* B solute at the bcc Mo Σ3 (110) twist boundary, at interstitial sites, 2.37 atoms nm⁻² of solute: PBEsol + Landauer transport (remark: the same calculation in r2SCAN missed its lab check on pure metals' clean boundaries; may not be converged) added area-specific resistance vs. the undoped boundary 0.049 fΩ m², specific resistance (resistance × area) 0.790 fΩ m², 1 − T̄ (T̄ = mean electron transmission probability) 48.6 %, G/A (Landauer) 0.6154 ×10¹⁵ S/m²
* Mg at the Σ11 (113)[1-10] symmetric tilt grain boundary in fcc Cu, substituting for Cu, 3.14 solute atoms per nm²: r2SCAN + Landauer transport (remark: this method missed its lab check on pure metals' clean boundaries; may not be converged) added area-specific resistance vs. the undoped boundary 0.0293 fΩ m², specific resistance (resistance × area) 0.0943 fΩ m², 1 − T̄ (T̄ = mean electron transmission probability) 9.66 %, G/A (Landauer) 1.025 ×10¹⁵ S/m²